Simulation summary

1. 4H-SiC (P63mc) with As on 2.08% of the C sites (1.0×10²¹ cm⁻³), periodic array of neutral dopants, site beside 4 Si (hexagonal), at the undoped r2SCAN lattice, site symmetry 3m, no spin-orbit coupling: LAK on r2SCAN geometries (remark: not checked against measurements; another form is close in energy, and other methods may prefer it) number of free electrons per dopant atom 1
2. 3C-SiC (F-43m) at a substitutional Bi doping level of 7.6×10²⁰/cm³ (1.56% of Si sites), neutral dopants on a regular lattice, r2SCAN cell of the dopant-free crystal, SOC off: TASK on r2SCAN geometries (remark: not checked against measurements) number of free electrons per dopant atom 1